DFT results

## HF adsorbed on Rh(111) already carrying 9.9 F adatoms per square nanometre, periodic surface cell of 1.01 square nanometres
r2SCAN+rVV10//rev-vdW-DF2 results
remark: the same calculation in rev-vdW-DF2 missed its lab check on clean surfaces; an adsorbed state may be short-lived; the slab's lower magnetic state isn't used; it binds differently on the clean surface
shift in adsorption energy vs. the clean surface (positive if weaker): -0.67 eV

## NH3 adsorbed on Ir(211) precovered with hexafluoroacetylacetonate at 1.6 per nm², 1.82 nm² cell, hfac: hexafluoroacetylacetonate
r2SCAN+rVV10//rev-vdW-DF2 results
remark: the same calculation in rev-vdW-DF2 missed its lab check on clean surfaces; the clean surface's cell may differ in width
shift in adsorption energy vs. the clean surface (positive if weaker): -0.34 eV